SrCu2Cd (R-3m)
functional: DFT-LDA
remark: doubtful: it includes the strain energy of another functional's geometry
formation energy: -0.07 eV per atom

cubic Nb₂MoAu (Fm-3m)
functional: MS2
density of states within about 0.2 eV of the Fermi level: 0.920 states/eV per atom
mean Fermi velocity: 3.487 10⁵ m/s

cubic Ti₃Rh (Pm-3m)
functional: rSCAN
volume: 15.9 Å³ per atom

orthorhombic Y₂Co₂In (Immm), on the lattice of Y2Ir2In
functional: GGA-PBEsol
remark: without LO-TO splitting
highest zone-center phonon frequency: 219 cm⁻¹